We ran r²SCAN on TaCsF₃ (space group Pm3̄m) and found that its E_form is -2.02 eV/atom.

When AlGaScN₃ (space group I4mm) is calculated with WC (remark: doubtful: it includes the strain energy of another functional's geometry), the E_form is -1.37 eV/atom.

When Mn₆N (space group P3̄1m) is calculated with LDA, the E_form is -0.27 eV/atom.

When CaC2N2SeS (space group P-1) is calculated with MACE-MPA-0+D3(BJ) (machine-learned potential), the E_form is -0.47 eV/atom.

When Ba₄SSe₃ (space group Pmmm) is calculated with GGA-PBEsol, the E_form is -2.09 eV/atom.

We ran RPA@PBEsol on GaMn₂Ti (space group Fm3̄m) (remark: doubtful: it includes the strain energy of another functional's geometry) and found that its E_form is -0.29 eV/atom.

We ran GGA-PBEsol on Al₂In₃As₅ (space group R3m) and found that its E_form is -0.27 eV/atom.

We ran HSE06 on Mn2CoPt9 (space group P-3m1) (remark: not the ground state) and found that its E_form is -0.52 eV/atom.